DFT results

alpha-aluminum(III) oxide (R-3c, No. 167), H–Ga complex (H_i–Ga_Al), spin state with total moment 0 μB for defect charge -1 and 1 μB for defect charge -2; r2SCAN (remark: this method missed its lab check); transition level ε(−/2−) measured from the VBM: 7.03 eV; transition level ε(−/2−) measured down from the CBM: 0.12 eV
bixbyite diindium trioxide (Ia-3, No. 206), Br dopant on an O site (Br_O), spin state with total moment 1 μB for defect charge +2 and 0 μB for defect charge +1; r2SCAN (remark: one charge would lose its carrier to a band; the host itself traps this carrier about as well; this method missed its lab check); transition level ε(2+/+) measured from the VBM: -0.23 eV; transition level ε(2+/+) measured down from the CBM: 1.90 eV
hafnium zirconate (Pc, No. 7), Ti–N complex (Ti_Hf–N_O), ordered alloy, ground-state structure in each charge state; HSE06 (remark: not checked against measurements); transition level ε(3+/+) measured from the VBM: 2.04 eV; ∂(ε(+3/+1) − E_VBM)/∂P: -8 meV/GPa; pressure coefficient of the (+3/+1) transition level relative to the conduction band, as depth below the CBM: 19 meV/GPa
wurtzite aluminium nitride (P63mc, No. 186), Y–B complex (Y_Al–B_Al), ground-state configuration in each charge state; HSE06 (remark: not checked against measurements); transition level ε(+/0) measured from the VBM: 0.89 eV; ∂(ε(+1/0) − E_VBM)/∂P: -17 meV/GPa; pressure coefficient of the (+1/0) transition level relative to the conduction band, as depth below the CBM: 60 meV/GPa
diamond cubic elemental silicon, Zn–In complex (Zn_Si–In_Si), spin state with total moment 1 μB for defect charge 0 and 0 μB for defect charge -1; r2SCAN (remark: depends on the cell's size; this method missed its lab check); transition level ε(0/−) measured from the VBM: 0.17 eV; transition level ε(0/−) measured down from the CBM: 0.60 eV
LiNbO3-type lithium metatantalate, Fe dopant on a Ta site (Fe_Ta); DD-RSH-CAM (remark: less sure for a partly filled d or f shell; a charge may not be stable; the carriers may be the host's own; this method missed its lab check); transition level ε(4+/3+) measured from the VBM: 1.44 eV; transition level ε(4+/3+) measured down from the CBM: 5.10 eV
lead zirconate titanate 50/50 (R3m, No. 160), Co in an interstitial position (Co_i); DD-RSH-CAM (remark: a lower state may be missing; less sure for a partly filled d or f shell; this method missed its lab check); transition level ε(5+/3+) measured from the VBM: 0.30 eV; transition level ε(5+/3+) measured down from the CBM: 4.11 eV; transition level ε(3+/2+) measured from the VBM: 1.10 eV; transition level ε(3+/2+) measured down from the CBM: 3.32 eV; transition level ε(2+/−) measured from the VBM: 3.46 eV; transition level ε(2+/−) measured down from the CBM: 0.95 eV
an adatom of Ti on free-standing monolayer WSe2 (2H) under 2% biaxial compression; r2SCAN+rVV10 (remark: such values missed their lab check); transition level ε(2+/+) measured from the VBM: -0.28 eV; transition level ε(2+/+) measured down from the CBM: 2.05 eV; (+2/+1) transition level referenced to vacuum: -5.55 eV